First-principles data

GGA-PBE gives TiRuIr2O8 (Pmmm) a bulk modulus of 251 GPa.

PET-OMat-S (machine-learned potential) gives rhombohedral Al2TeS (#166) a bulk modulus of 54 GPa.